CHCHCHC(ads) → CHCHC(ads) + CH(ads) on RuAl(100) with Al termination was studied in RPBE//rev-vdW-DF2, where its activation energy from the adsorbed reactant equals 1.52 eV.

Within scalar-relativistic r2SCAN, an isolated pair of neutral Kr and Os atoms (lowest electronic state found, spin-unrestricted) is found to have a number of spin-up minus spin-down electrons with the atoms 0.8 Å apart of 0.00, a number of spin-up minus spin-down electrons with the atoms 0.9 Å apart of 0.00, a number of spin-up minus spin-down electrons with the atoms 1 Å apart of 2, a number of spin-up minus spin-down electrons with the atoms 1.1 Å apart of 2, a number of spin-up minus spin-down electrons with the atoms 1.2 Å apart of 2 and a number of spin-up minus spin-down electrons with the atoms 1.3 Å apart of 2.